DFT results

r²SCAN predicts that TcRhAlSi in Pmma has a D_calc of 8.18 g/cm3, an energy relative to competing phases of 85 meV/atom, a cohesive energy per atom of 5.75 eV atom⁻¹ and a D(EF) of 0.48 per eV per atom.
r2SCAN+rVV10 predicts that CsSmS₂ in No. 166 (remark: 4f moments left out) has a net magnetic moment μ of 0.00 μ_B/atom.
r²SCAN gives LaYF₆ in No. 174 a D_calc of 4.76 g/cm3, an energy relative to competing phases of 48 meV/atom and a cohesive energy per atom of 6.11 eV atom⁻¹.
HSE06 gives LiOH·H₂O in No. 12 a computed Eg of 6.71 eV.
LDA predicts that Sr₃ScRhO₆ in No. 167 has a net magnetic moment μ of 0.00 μ_B/atom.
r²SCAN gives Y3CNF2 in R3m a D_calc of 5.32 g/cm3, an energy relative to competing phases of 35 meV/atom and a cohesive energy per atom of 6.24 eV atom⁻¹.
PBE predicts that ThRuSb in No. 216 has a D_calc of 10.02 g/cm3, an energy relative to competing phases of 110 meV/atom, a cohesive energy per atom of 5.83 eV atom⁻¹ and a D(EF) of 2.18 per eV per atom.
PBEsol predicts that Ti₅Nb₅Ge₆ in No. 174 has a volume per atom of 16.1 Å^3/atom.
HSE06 with charged-cell correction predicts that niobium-doped WS₂ with a dopant concentration of 10^20.5 cm⁻³, grown at 1100 °C and anion share 0.88 has an acceptor binding energy of 0.177 eV.
HSE06 predicts that Lu2NI2F in P-4m2 has a computed smallest valence-to-conduction band separation at the same k-point of 3.73 eV.
r²SCAN gives Cs2LiVO4 in Cmc21 a computed smallest valence-to-conduction band separation at the same k-point of 4.46 eV.
PBE gives PaO₂F (0001) in No. 164 an ionisation energy of 8.39 eV.
r²SCAN predicts that full-Heusler Ni₂MnSn has a largest atom-resolved magnetic moment of 3.84 Bohr magnetons, a magnetic polarization J of 0.95 T, an abs((N_↑ − N_↓)/(N_↑ + N_↓)) at EF of 22 % and an energy of the lowest non-ferromagnetic order relative to the ferromagnetic state of 83 meV per magnetic atom. Measurements on it find a saturation magnetisation of 0.754 T (full Heusler, approximate value).
r2SCAN+rVV10 predicts that CaPb(OH)₄ (100) in No. 10 has an ionisation energy of 3.81 eV.
r²SCAN gives CuPN₂ in No. 166 a D_calc of 5.69 g/cm3, an energy relative to competing phases of 163 meV/atom and a cohesive energy per atom of 4.33 eV atom⁻¹.
r²SCAN predicts that RhIrO₃ in No. 14 has a D_calc of 11.01 g/cm3, an energy relative to competing phases of 167 meV/atom and a cohesive energy per atom of 4.94 eV atom⁻¹.